Simulation summary

r²SCAN run on zinc-blende SiGe [F-43m], B on Ge's site next to interstitial O, an ordered alloy, charge -1, Cs symmetry, local vibrational mode: the 4th highest of 11 finished: harmonic frequency ω = 588 cm⁻¹, harmonic vibrational frequency with the defect's ¹¹B replaced by ¹⁰B = 611 cm⁻¹, harmonic frequency with one ²⁸Si atom 2.11 Å from the defect's B replaced by ³⁰Si = 586 cm⁻¹
HSE06 at r2SCAN's lattice run on sphalerite-type cadmium telluride, complex of substitutional In on the Cd site and an interstitial H atom, charge 0, C3v symmetry, local vibrational mode: the highest of 3, mainly a stretch of In-H finished: harmonic frequency calculated in the 64-atom host supercell with one k-point = 1609 cm⁻¹
r²SCAN run on wurtzite gallium nitride, interstitial O atom, charge -2, C3v symmetry, local vibrational mode: the 2nd highest of 3 found about its light atoms, in a phonon gap (remark: its lab check passed, but had no case like this) finished: harmonic frequency ω = 437 cm⁻¹, harmonic vibrational frequency with ¹⁸O substituted for ¹⁶O at the defect O atom = 426 cm⁻¹
HSE06 at r2SCAN's lattice run on zinc-blende gallium arsenide [F-43m], complex of substitutional C on the As site and substitutional Se on the As site, charge 0, Cs symmetry, local vibrational mode: the 3rd highest of 3, mainly a stretch of Ga-C finished: harmonic frequency calculated in the 64-atom host supercell with one k-point = 557 cm⁻¹
PBEsol run on bare Mo(110), band of the scissor of CH2 bonded to two Mo and N (one mode per cell) at the reacting site after the step NMe2* → MeN=CH2* + H* (earlier: NMe2 is adsorbed alone), 1.1 nm² cell (remark: such values missed their lab check in r2SCAN+rVV10; the product may have lower forms) finished: harmonic frequency ω = 1397 cm⁻¹
rev-vdW-DF2 run on Si(100)-(2×1), with one H on each dimer atom, band of the Mo-N stretch of N bonded to two C and Mo (mixed with the skeletal bend at Mo bonded to three N and Si; symmetric N-C stretch of CH3 bonded to N; one mode per cell) at the reacting site after the step Si-H* + Mo(NtBu)2(NMe2)2 → Si-Mo(NtBu)2(NMe2)* + HNMe2, 1.2 nm² cell (remark: the product may have lower forms) finished: harmonic frequency ω = 570 cm⁻¹
PBEsol run on 2H-MoS2 [P63/mmc], O on S's site next to Ti on Mo's site, 2H polytype, at the measured lattice, charge -2, Cs symmetry, local vibrational mode: the highest of 3 finished: harmonic frequency ω = 539 cm⁻¹
PBEsol at r2SCAN's lattice run on orthorhombic hafnium oxide (HfO₂) [Pca2₁], O interstitial, charge 0, at a 3-fold site of O, C1 symmetry, local vibrational mode: the only one, mainly a stretch of O-O (remark: its lab check passed, but had no case like this) finished: harmonic frequency ω = 914 cm⁻¹